## 4H-SiC, B substituting for Si (B<sub>Si</sub>), 4H polytype, charge 0, spin 1/2, on the hexagonal site of Si, about Cs symmetry, nucleus: C with 4 Si at 1.88 to 1.89 Å, 2.96 Å from the atom with the most spin
HSE results
A<sub>iso</sub>(¹³C): 11.5 MHz
¹³C anisotropic hyperfine parameter b (A∥ = a + 2b): 4.42 MHz
N↑ − N↓ in the atom's Voronoi cell: 0.040 electrons
atomic s spin population ρ<sub>s</sub> (PAW sphere): 0.002 electrons
p-orbital spin population in the atom's PAW sphere: 0.023 electrons

## C [Fd-3m], Al at a substitutional site (Al<sub>C</sub>), charge 0, spin 1/2, about C3v symmetry, nucleus: C with 4 C at 1.50 to 1.56 Å, 1.5 Å from the atom with the most spin, mean of 3 alike
r2SCAN on HSE06 geometries results
remark: in a test radical the isotropic part was over 25% off the all-electron value
A<sub>iso</sub>(¹³C): -8.17 MHz
¹³C anisotropic hyperfine parameter b (A∥ = a + 2b): 3.06 MHz